{"formula": "ScMg3", "sg": "I-43m", "xc": "DFT-PBE", "total magnetic moment per atom [μB per atom]": 0.00}
{"formula": "Cs2BeGeO4", "sg": "F-43m", "xc": "DFT-r2SCAN", "total magnetic moment per atom [μB per atom]": 0.00}
{"formula": "hexagonal InGaO3", "sg": "P63/mmc", "xc": "DFT-HSE06", "total magnetic moment per atom [μB per atom]": 0.00}
{"formula": "RbPbBr3", "sg": "Pnma", "xc": "r2SCAN+rVV10", "total magnetic moment per atom [μB per atom]": 0.00}
{"formula": "Zn2ScNbN4", "sg": "Pm", "xc": "DFT-r2SCAN", "total magnetic moment per atom [μB per atom]": 0.00}
{"formula": "SrAs4", "sg": "P4_12_12", "xc": "DFT-r2SCAN", "total magnetic moment per atom [μB per atom]": 0.00}
{"formula": "GdOSe", "sg": "I4/mmm", "xc": "DFT-r2SCAN", "total magnetic moment per atom [μB per atom]": 0.00}
{"formula": "AcSnI", "sg": "C2/m", "xc": "r2SCAN+rVV10", "total magnetic moment per atom [μB per atom]": 0.00}
{"formula": "YbAgO2", "sg": "R-3m", "xc": "DFT-r2SCAN", "remark": "the magnetic order is undecided", "total magnetic moment per atom [μB per atom]": 0.00}
{"formula": "BaCuAs", "sg": "P6_3/mmc", "xc": "r2SCAN+rVV10", "total magnetic moment per atom [μB per atom]": 0.00}
{"formula": "PtBe", "sg": "P2_13", "xc": "DFT-r2SCAN", "total magnetic moment per atom [μB per atom]": 0.00}
{"formula": "Rb3SbTe4", "sg": "R3c", "xc": "r2SCAN+rVV10", "total magnetic moment per atom [μB per atom]": 0.00}
{"formula": "LaAlN2", "sg": "I-42d", "xc": "DFT-r2SCAN", "total magnetic moment per atom [μB per atom]": 0.00}
{"formula": "SmPd2Pb", "sg": "Fm-3m", "xc": "DFT-r2SCAN", "remark": "4f moments left out", "total magnetic moment per atom [μB per atom]": 0.00}
{"formula": "MoSi2-type Ti2Pd", "xc": "DFT-r2SCAN", "total magnetic moment per atom [μB per atom]": 0.00}
{"formula": "Rb26Si6O25", "sg": "P3", "xc": "DFT-r2SCAN", "total magnetic moment per atom [μB per atom]": 0.00}